The reaction Ru(chd)(CO)3 → Ru(chd)(CO)2* + CO (Ru(chd)(CO)3 = tricarbonyl(1,3-cyclohexadiene)ruthenium) on Cu₂O(100) with 5.6×10¹⁴ cm⁻² bridging OH (copper native oxide model) (1.43 nm² cell, gas at 10 Pa) was studied in transition-state theory on HSE06-D3(BJ)//r2SCAN+rVV10 (remark: r2SCAN+rVV10 missed its lab check on sticking probabilities), where its log₁₀ of the net reaction rate per surface site (s⁻¹) at 150 °C, side reactions ignored equals -10.2, its log₁₀ of the net reaction rate per surface site (s⁻¹) at 250 °C, side reactions ignored equals -8.6, its log₁₀ of the net reaction rate per surface site (s⁻¹) at 350 °C, side reactions ignored equals -7.5 and its log₁₀ of the net reaction rate per surface site (s⁻¹) at 450 °C, side reactions ignored equals -6.6.